Calculated properties

Crystal; System; Theory; Result
pair of neutral Sr and W atoms in vacuum; lowest electronic state found, spin-unrestricted; scalar-relativistic r2SCAN; "expectation value of S² (0.35 Å apart) 6.00; expectation value of S² (0.4 Å apart) 0.00; expectation value of S² (0.45 Å apart) 0.00; expectation value of S² (0.5 Å apart) 0.00; expectation value of S² (0.6 Å apart) 0.00; expectation value of S² (0.7 Å apart) 0.00"
an isolated pair of neutral Ni and Ag atoms; lowest electronic state found, spin-unrestricted; scalar-relativistic r2SCAN; "expectation value of S² (1.3 Å apart) 0.76; expectation value of S² (1.4 Å apart) 0.76; expectation value of S² (1.5 Å apart) 0.75; expectation value of S² (1.6 Å apart) 0.75; expectation value of S² (1.8 Å apart) 0.75; expectation value of S² (2 Å apart) 0.80"
pair of neutral W and Tl atoms in vacuum; lowest electronic state found, spin-unrestricted; scalar-relativistic r2SCAN; "expectation value of S² (1 Å apart) 0.96; expectation value of S² (1.1 Å apart) 3.76; expectation value of S² (1.2 Å apart) 3.76; expectation value of S² (1.3 Å apart) 3.76; expectation value of S² (1.4 Å apart) 3.79; expectation value of S² (1.5 Å apart) 4.02"
pair of neutral H and Sc atoms in vacuum; lowest electronic state found, spin-unrestricted; scalar-relativistic r2SCAN; "expectation value of S² (0.05 Å apart) 6.00; expectation value of S² (0.07 Å apart) 6.00; expectation value of S² (0.1 Å apart) 6.00; expectation value of S² (0.125 Å apart) 6.00; expectation value of S² (0.15 Å apart) 6.00; expectation value of S² (0.2 Å apart) 2.19"